Computed values

Crystal; Case; Method; Remark; Isotropic ⁶⁹Ga hyperfine coupling a [MHz]; Axial ⁶⁹Ga hyperfine coupling b (A∥ = a + 2b) [MHz]
gallium mononitride (GaN); Fe–F defect pair (Fe_Ga–F_N), charge +1, spin 2, about Cs symmetry, nucleus: Ga with 4 N at 1.94 to 1.96 Å, 2.88 Å from the atom with the most spin, mean of 2 alike; PBEsol on HSE06 geometries; the isotropic part lacks core polarization; 10.5; 1.18